Computed values

dhcp aluminum (No. 194), Alᵢ (q = 0) defect, 36-atom cell, from the pure elements; DFT (LDA) (remark: doubtful: it includes the strain energy of another functional's geometry); E_form 3.04 eV
marcasite-type osmium diphosphide(010), 14.7 Å film; DFT (r2SCAN); average nearest-neighbor distance ⟨d_NN⟩ 2.259 Å; vertical distance between the film's topmost and bottommost nuclei 13.40 Å; closest atom–atom distance 2.210 Å